{"formula": "alpha-quartz SiO2", "sg": "P3221", "case": "As on Si's site next to B on Si's site, charge 0, atom: O with 1 As at 1.64 Å and 1 B at 1.71 Å, 1.6 Å from the defect", "xc": "r2SCAN meta-GGA", "Bader charge of O (ground state) [e]": -1.17, "change in the Bader charge of O (from the perfect crystal) [e]": 0.45}
{"formula": "dissociation of adsorbed CCHCHCCCH2CC into adsorbed CCHCHCCCHCC and H on Ir(211)", "xc": "r2SCAN+rVV10//rev-vdW-DF2", "remark": "the same calculation in rev-vdW-DF2 missed its lab check", "activation barrier from the adsorbed reactant [eV]": 1.08}
{"formula": "amorphous Si3N4 film surface with NH2 and NH site densities of 4.3 and 4.3 nm⁻², respectively", "case": "Si2H6 adsorbed, slab cell with a surface area of 1.16 nm²", "xc": "r2SCAN+rVV10", "remark": "one patch of a glass that a learned potential made; the slab has a lower form", "shortest distance from the molecule's Si to the surface's N [Å]": 3.07}
{"formula": "gaseous RhO", "case": "name: rhodium monoxide", "xc": "CCSD(T)//ωB97X-D3(BJ)", "remark": "not checked against measurements", "vertical ionization energy [eV]": 8.65, "adiabatic ionization energy [eV]": 8.64}
{"formula": "clean Al0.5Ga0.5As(110)", "case": "reaction PH3(g) → PH2* + H* (dissociative adsorption; PH2 goes to the Ga atom and H to the As atom) at two bonded surface atoms (bare Ga and bare As), 1.36 nm² cell", "xc": "r2SCAN+rVV10", "remark": "not checked against measurements; one random arrangement of the alloy", "adsorption energy before reaction (negative if bound) [eV]": -0.83, "reaction energy (from the separated reactants to the product) [eV]": -0.54}
{"formula": "amorphous 2:1:2 indium-gallium-zinc oxide", "case": "In atom (bonded to 5 O; to 6 O without the defect; 3.65 Å from the defect) at interstitial H (charge +1; as a hydroxyl; nearest metals Ga at 2.3 Å, Ga at 2.5 Å, Zn at 2.7 Å, Ga at 3.3 Å and In at 3.3 Å)", "xc": "HSE06 on r2SCAN geometries", "remark": "such values missed their lab check, which had only other elements; a learned potential made the glass; includes a lasting rearrangement of the glass", "quadrupole coupling C_Q of ¹¹⁵In [MHz]": -191}
{"formula": "the gas-phase reaction WBr4 + NH3 → WBr3(NH2) + HBr", "xc": "CCSD(T)//PBE0-D3(BJ)", "remark": "not checked against measurements; the barrier from the reactants' complex may be much higher", "activation enthalpy at 298 K (one step, from separated reactants) [kJ/mol]": 56.0}
{"formula": "a-InGaZnO4 at a low density of 4.75 g/cm³", "case": "Zn atom (bonded to 4 O; 3.70 Å from the defect) at an O vacancy holding two H (charge +2; as one H on metal and a hydroxyl; the missing O was bonded to 2 In and 1 Zn; nearest metals In at 2.0 Å, Zn at 2.5 Å, Zn at 2.8 Å, Zn at 3.7 Å and Ga at 4.0 Å)", "xc": "LAK on r2SCAN geometries", "remark": "such values missed their lab check; a learned potential made the glass; includes a lasting rearrangement of the glass", "quadrupole coupling C_Q of ⁶⁷Zn [MHz]": -17.1}
{"formula": "germanium–tungsten neutral-atom pair in isolation", "case": "lowest-energy electronic solution found, vs. two non-interacting atoms", "xc": "scalar-relativistic PBE0", "remark": "not checked against measurements", "interaction energy (0.35 Å apart) [eV]": 8191.0, "interaction energy (0.4 Å apart) [eV]": 5548.6, "interaction energy (0.45 Å apart) [eV]": 3894.8, "interaction energy (0.5 Å apart) [eV]": 2800.6, "interaction energy (0.6 Å apart) [eV]": 1479.1, "interaction energy (0.7 Å apart) [eV]": 808.6}
{"formula": "lone Ni adatom at a B-type step edge on the Ni(111) surface", "xc": "transition-state theory on RPBE", "remark": "the same calculation in r2SCAN+rVV10 missed its lab check on barriers; only a scale, as the barrier is under 3 kT", "rate per path of hopping on the terrace (250 °C) [s⁻¹]": 2.2e+11, "rate per path of hopping on the terrace (400 °C) [s⁻¹]": 3.7e+11}
{"formula": "unmodified (10-10) surface of B4-type (wurtzite) ZnO", "case": "reaction Zn* + TiF4(g) → [1 Ti in Zn's place, with 2 F adsorbed]* + ZnF2(g) at a top Zn atom (originally bonded to 3 O), A = 1.34 nm² per surface cell", "xc": "r2SCAN+rVV10", "remark": "not checked against measurements", "reaction energy of the conversion [eV]": 0.06}
{"formula": "monoclinic (P21/c) ZrO2 with Gd on 12.5% of the cation sites, Ge on 6.25% of the cation sites and compensating vacancies on 3.12% of the O sites", "case": "stress-free, one quasi-random Zr26Gd4Ge2O62 cell", "xc": "r2SCAN meta-GGA", "remark": "not checked against measurements", "shortest edge of the pseudocubic cell [Å]": 5.169, "middle edge of the pseudocubic cell [Å]": 5.215, "longest edge of the pseudocubic cell [Å]": 5.396}
{"formula": "SiBr2I adsorbed on Si-terminated NbSi2(10-12)", "xc": "r2SCAN+rVV10//rev-vdW-DF2", "remark": "the same calculation in rev-vdW-DF2 missed its lab check", "formation energy (against HBr(g), SiH4(g), HI(g) and H2(g)) [eV]": -3.57}
{"formula": "2H-WS2 (P63/mmc) with V on 2% of the W sites (3.7×10²⁰ cm⁻³)", "case": "bulk layered crystal, periodic array of neutral dopants, at the undoped r2SCAN+rVV10 lattice, no spin-orbit coupling", "xc": "r2SCAN on r2SCAN+rVV10 geometries", "remark": "the same calculation in HSE06 missed its lab check", "calculated change in the band gap on doping (between the host-like band edges) [eV]": -0.031}
{"formula": "an O vacancy near the interface of HfO2/SiO2 on Si(110)", "case": "4.8 Å into the amorphous HfO2 from interface 2, the first interface of SiO2 with HfO2, at a site bonded to 3 Hf", "xc": "HSE06 hybrid DFT", "remark": "one site in one model; one charge is only metastable; this method missed its lab check", "transition level above valence band of Si (+1/0) [eV]": 1.25, "transition level below conduction band of Si (+1/0) [eV]": -0.12, "transition level above valence band of amorphous SiO2 (+1/0) [eV]": 4.96, "transition level below conduction band of amorphous SiO2 (+1/0) [eV]": 2.51, "transition level above valence band of amorphous HfO2 (+1/0) [eV]": 3.95, "transition level below conduction band of amorphous HfO2 (+1/0) [eV]": 1.60}
{"formula": "gaseous Sb(OMe)3", "case": "name: trimethoxoantimony", "xc": "binary-encounter-Bethe (BEB) theory on Hartree-Fock orbitals with an ωB97M-V threshold", "remark": "not checked against measurements", "total electron-impact ionization cross section at 10 eV [Å²]": 0.0243, "total electron-impact ionization cross section at 12 eV [Å²]": 0.322, "total electron-impact ionization cross section at 15 eV [Å²]": 1.61, "total electron-impact ionization cross section at 20 eV [Å²]": 4.67, "total electron-impact ionization cross section at 30 eV [Å²]": 9.94, "total electron-impact ionization cross section at 50 eV [Å²]": 14.7}
{"formula": "gas-phase dissociative electron attachment e⁻ + ZnH(iPr) → ZnH⁻ + iPr", "xc": "r2SCAN-D4//ωB97X-D3(BJ)", "remark": "not checked against measurements", "thermochemical threshold energy at 0 K [eV]": 1.65}
{"formula": "amorphous In-Ga-Zn oxide (In:Ga:Zn = 3:1:2)", "case": "O atom (bonded to 1 In, 1 Ga and 2 Zn; 3.38 Å from the defect) at an O vacancy (charge 0; the missing O was bonded to 1 In, 1 Ga and 2 Zn; nearest metals Ga at 1.7 Å, Zn at 1.8 Å, Zn at 1.9 Å, In at 2.6 Å and Ga at 3.3 Å)", "xc": "HSE06 on r2SCAN geometries", "remark": "such values missed their lab check; a learned potential made the glass", "quadrupole coupling C_Q of ¹⁷O [MHz]": -2.73}
{"formula": "sixfold-coordinated site on GaF3(01-12)", "case": "reaction Ga(acac)* + 2 F* → Ga vacancy + GaF2(acac)(g) at a top Ga atom (originally bonded to 6 F), A = 2.01 nm² per surface cell", "xc": "ωB97M-V//r2SCAN+rVV10", "remark": "not checked against measurements", "desorption energy of the etch product [eV]": 4.60}
{"formula": "gas-phase reaction Hf(CH3O)(MeCp)2(CH3) + Si(OH)(NH2)3 → Hf(OSi(NH2)3)(CH3O)(MeCp)2 + CH4", "case": "second reactant: a molecular model of a silanol on nitride; surface modeled: silicon nitride", "xc": "PBE0-D3(BJ)//ωB97X-D3(BJ)", "remark": "not checked against measurements", "reaction enthalpy at 298 K [kJ/mol]": -180.1}
{"formula": "V_W with a neighbouring H adatom in free-standing 1L 2H-WSe2", "xc": "rev-vdW-DF2", "remark": "such values missed their lab check", "transition level above valence band (+1/0) [eV]": 0.07, "transition level below conduction band (+1/0) [eV]": 1.53, "transition level relative to the vacuum level (+1/0) [eV]": -5.24, "transition level above valence band (0/-1) [eV]": 0.97, "transition level below conduction band (0/-1) [eV]": 0.63, "transition level relative to the vacuum level (0/-1) [eV]": -4.35}
{"formula": "m-ZrO2", "case": "Te_O defect, O site, CN = 4 (Zr), d_avg = 2.21 Å, M = 1 μB (q = +3), 0 μB (q = +2), metastable at q = +2", "xc": "HSE06 hybrid DFT", "remark": "it has rearranged away from the named sites; one charge is never the lowest (negative U); the host also self-traps holes; such barriers missed their lab check, and real ones can be far lower", "classical capture barrier from the configuration-coordinate curves (hole capture at charge +2) [eV]": 0.54, "Marcus capture barrier (hole capture at charge +2) [eV]": 0.31}
{"formula": "monoclinic Ni4B3", "sg": "No. 15", "case": "structure optimized with r2SCAN, axes chosen so that c > a > b", "xc": "HSE06 hybrid DFT", "product ρλ of resistivity and mean free path (constant mean free path, from the conductivity's mean over directions) [×10⁻¹⁶ Ω m²]": 17.9}
{"formula": "Ru(0001)-(2×2) with 0.25 ML of O in hcp sites", "case": "C atom (bonded to 2 F and C, and to O of the surface) of intact adsorbed hexafluorobutadiene, adsorbed at an areal density of 0.99/nm²", "xc": "PBEsol ΔSCF on r2SCAN+rVV10 geometries", "remark": "not checked against measurements; at best metastable, as a reacted form is lower; a bond of the surface opens", "core-level C 1s binding-energy shift (relative to C bonded to 2 F and C in gaseous C4F6, after adding the adsorbate-free surface's work function) [eV]": -0.85}